PtCoO2 delafossite, Au on the Co site (Au_Co), 1 in 7
functional: r²SCAN
lattice constant a: 2.873 Å
lattice constant c: 17.93 Å
mean distance from the doped site to its 6 nearest neighbours: 2.121 Å
change in volume per atom: 4.462 %